Crystal	Symmetry	Case	Method	Remark	Result
B19 TiPt	Pmma	+1% (100) biaxial strain	PET-MAD-S 1.6 (machine-learned potential)	-	energy relative to the unstrained cell 3.049 meV/atom; mean in-plane stress, positive in tension 3.067 GPa
Sn2Ge3Se2Te3	Imm2	uniaxial [001] strain of +3%, laterally clamped	GGA-PBEsol	-	energy relative to the unstrained cell 3.953 meV/atom; uniaxial stress, positive in tension 1.520 GPa
Fe3Ni	P2/m	uniaxial [100] strain of +2%, laterally clamped	GGA-PBEsol	doubtful	energy relative to the unstrained cell 4.502 meV/atom
Pt7In3	C2/m	uniaxial [010] strain of +1.6%, laterally clamped	SevenNet-0 (machine-learned potential)	-	energy relative to the unstrained cell 2.878 meV/atom; uniaxial stress, positive in tension 3.330 GPa
V5MnFe4	P4/mmm	+1.5% (001) biaxial strain	CHGNet 0.3.0 (machine-learned potential)	-	energy relative to the unstrained cell 2.755 meV/atom; mean in-plane stress, positive in tension 2.305 GPa
tetragonal SrTiO3	-	-3% (001) biaxial strain	MACE-MPA-0 (machine-learned potential)	-	energy relative to the unstrained cell 21.68 meV/atom; mean in-plane stress, positive in tension -9.691 GPa
Pd5PbAs	P4/mmm	-2.4% (001) biaxial strain	PET-MAD-S 1.6 (machine-learned potential)	-	energy relative to the unstrained cell 12.60 meV/atom; mean in-plane stress, positive in tension -5.293 GPa
LaAg2O4	I41/a	+0.75% (001) biaxial strain	PET-MAD-S 1.6+D3(BJ) (machine-learned potential)	-	energy relative to the unstrained cell 0.729 meV/atom; mean in-plane stress, positive in tension 1.162 GPa